| Formula | Symmetry | Case | Functional | Remark | Result |
|---|---|---|---|---|---|
| tetragonal NbAl3 | I4/mmm, No. 139 | D022 structure, shear on the (010) plane in the [100] direction, remaining stresses relaxed to zero | r²SCAN | - | frequency of the softest non-translational phonon mode in a small supercell under 24.5% shear strain (negative values denote imaginary modes) 0.99 THz |
| tetragonal Ru2Al3 | I4/mmm, No. 139 | Os2Al3-type, (010)[100] shear, other stress components relaxed | r²SCAN | past the first instability in r2SCAN | frequency of the softest non-translational phonon mode in a small supercell under 24.5% shear strain (negative values denote imaginary modes) -1.71 THz; frequency of the softest non-translational phonon mode in a small supercell under 28% shear strain (negative values denote imaginary modes) -3.12 THz |
| rhombohedral Ga2O3 | R-3c, No. 167 | corundum-type, [0001] tensile loading, remaining stresses kept at zero | r²SCAN | - | lowest normal-mode frequency of a small supercell at tensile strain ε = 10% (centre-of-mass translations omitted, negative for an unstable mode) 3.18 THz |
| cubic InAs | F-43m, No. 216 | under (111)[-1-12] shear, all other stress components relaxed | r²SCAN | - | frequency of the softest non-translational phonon mode in a small supercell under 28% shear strain (negative values denote imaginary modes) 0.90 THz |
| tetragonal TaAl3 | I4/mmm, No. 139 | D0₂₂, ideal tension in [101], relaxed transverse and shear stresses | r²SCAN | - | lowest normal-mode frequency of a small supercell at tensile strain ε = 12.5% (centre-of-mass translations omitted, negative for an unstable mode) 1.11 THz |
| Ti5Si3 | P63/mcm | Mn5Si3-type structure, in tension along [10-10], other stresses relaxed | r²SCAN | past the first instability in r2SCAN | lowest q = 0 optical-mode frequency at 20% tensile strain, with imaginary frequencies reported as negative -1.66 THz; lowest q = 0 optical-mode frequency at 22.5% tensile strain, with imaginary frequencies reported as negative -2.52 THz |
| BaF2 | Fm-3m | fluorite-type structure, in tension along [110], other stresses relaxed | r²SCAN | past the first instability in r2SCAN | lowest normal-mode frequency of a small supercell at tensile strain ε = 17.5% (centre-of-mass translations omitted, negative for an unstable mode) -1.41 THz; lowest normal-mode frequency of a small supercell at tensile strain ε = 20% (centre-of-mass translations omitted, negative for an unstable mode) -2.20 THz |
| Al3Sc | Pm-3m | L12 structure, under a constant hydrostatic pressure of 4 GPa, in shear on (111) along [11-2], other stresses relaxed, stress and strain counted from the hydrostatic state | r²SCAN | - | frequency of the softest non-translational phonon mode in a small supercell under 17.5% shear strain (negative values denote imaginary modes) 1.52 THz |
| CoSi2 | Fm-3m | fluorite-type structure, in tension along [211], other stresses relaxed | r²SCAN | - | lowest normal-mode frequency of a small supercell at tensile strain ε = 7.5% (centre-of-mass translations omitted, negative for an unstable mode) 1.44 THz |
| TiAl | P4/mmm | L10 structure, in biaxial tension in (110), equal strains in the plane, free along its normal | r²SCAN | past the first instability in r2SCAN | lowest phonon frequency at 6% biaxial strain (small-supercell wavevectors, translational modes excluded, negative if imaginary) -1.35 THz; lowest phonon frequency at 8% biaxial strain (small-supercell wavevectors, translational modes excluded, negative if imaginary) -2.00 THz; lowest phonon frequency at 12% biaxial strain (small-supercell wavevectors, translational modes excluded, negative if imaginary) -3.07 THz; lowest phonon frequency at 18% biaxial strain (small-supercell wavevectors, translational modes excluded, negative if imaginary) -4.09 THz |
| orthorhombic HfSi2 | Cmcm, No. 63 | C49 structure, axes c < a < b, in tension along [001], other stresses relaxed | r²SCAN | - | lowest normal-mode frequency of a small supercell at tensile strain ε = 10% (centre-of-mass translations omitted, negative for an unstable mode) 1.31 THz |
| NiSi | Pnma | MnP-type structure, axes b < a < c, in uniaxial strain normal to (001), lateral lattice held | r²SCAN | - | lowest normal-mode frequency of a small supercell at tensile strain ε = 6% (centre-of-mass translations omitted, negative for an unstable mode) 3.39 THz; lowest normal-mode frequency of a small supercell at tensile strain ε = 9% (centre-of-mass translations omitted, negative for an unstable mode) 2.43 THz |